DFT results

cubic Cd4Au4In3Sn in P-43m / MS-PBEl / formation energy -0.3 eV/atom
monoclinic Ba2SiSe4 in P21/m / PBEsol / formation energy -1.5 eV/atom
La3Al3Si in Imm2 / r2SCAN+SOC (remark: doubtful: it includes the strain energy of another functional's geometry) / formation energy -0.6 eV/atom
triclinic Ir3Co4 in P-1 / MACE-MPA-0 (machine-learned potential) / formation energy 0.0 eV/atom
orthorhombic ZrCoNi5Si6 in Cmm2 / PBEsol / formation energy -0.7 eV/atom
monoclinic Pd8SnSb2 in C2/m / r2SCAN / formation energy -0.4 eV/atom
monoclinic Sn5Se5S in C2/m / PBEsol / formation energy -0.4 eV/atom
monoclinic CuIrS2 in C2/m / LDA (remark: doubtful: it includes the strain energy of another functional's geometry) / formation energy -0.3 eV/atom
monoclinic SrTaF7 in P21/m / MS-PBEl (remark: doubtful: it includes the strain energy of another functional's geometry) / formation energy -3.4 eV/atom
Be2H3BO5 in P1, sheet, 1 layer / HSE06+D3(BJ) (remark: doubtful: it includes the strain energy of another functional's geometry) / formation energy -1.9 eV/atom
Ba4InGa3Bi4 in P3m1 / PET-MAD-S 1.6 (machine-learned potential) / formation energy -0.8 eV/atom
MnNi3Te4 in P-43m / optB86b-vdW (remark: not the ground state; doubtful: it includes the strain energy of another functional's geometry) / formation energy -0.1 eV/atom
orthorhombic VW3O8 in Immm / HSE06 (remark: doubtful: it includes the strain energy of another functional's geometry) / formation energy -2.1 eV/atom
rhombohedral Sc6ReO12 in R-3 / SevenNet-0 (machine-learned potential) / formation energy -3.2 eV/atom
triclinic V2Ni13 in P-1 / LDA (remark: doubtful: it includes the strain energy of another functional's geometry) / formation energy -0.1 eV/atom
cubic ZrNbMn2 in Fm-3m / r2SCAN / formation energy 0.1 eV/atom
triclinic CsVSSe2 in P-1 / r2SCAN / formation energy -1.1 eV/atom
hexagonal Y3Ir2RhZn3 in P-62m / AM05 (remark: doubtful: it includes the strain energy of another functional's geometry) / formation energy -0.6 eV/atom
orthorhombic Ni2Pd2Cu in Cmcm / HSE06 (remark: doubtful: the cell isn't fully relaxed) / formation energy -0.2 eV/atom
orthorhombic CoPS in Pmn21 / r2SCAN / formation energy -0.6 eV/atom
rhombohedral SnLa2PbO6 in R3 / PBEsol / formation energy -2.5 eV/atom
trigonal Ru7Rh2Ni in P3m1 / TM (remark: doubtful: it includes the strain energy of another functional's geometry) / formation energy 0.0 eV/atom
Y4Al3FeI4 in Cm / SevenNet-0 (machine-learned potential) (remark: doubtful: it includes the strain energy of another functional's geometry) / formation energy -0.9 eV/atom
Al5Ga3Ge4O20 in P1 / OFR2 (remark: doubtful: it includes the strain energy of another functional's geometry) / formation energy -2.3 eV/atom
monoclinic Pt4CuSn in C2/m / HSE06 (remark: doubtful: it includes the strain energy of another functional's geometry) / formation energy -0.3 eV/atom
monoclinic Mo3Re2S10 in Cm / HSE06+D3(BJ) (remark: doubtful: it includes the strain energy of another functional's geometry) / formation energy -0.8 eV/atom
monoclinic Ag2Sn2SiGe3Te8 in C2/m / r2SCAN / formation energy 0.0 eV/atom
Y3TiO6 in R3 / PBEsol / formation energy -3.4 eV/atom
monoclinic La2S3 in C2/m / PET-MAD-S 1.6 (machine-learned potential) / formation energy -2.4 eV/atom [experiment: La2S3 (phase not stated): formation enthalpy = -1222.3 kJ/mol (298 K)]
NbV5CoRh in Pmm2 / LDA (remark: doubtful: it includes the strain energy of another functional's geometry) / formation energy -0.2 eV/atom
GaAl4N2As3 in R3m / PBEsol / formation energy -0.3 eV/atom
KRb2Tl3I6 in C2/m / PET-OMAD-S (machine-learned potential) / formation energy -1.1 eV/atom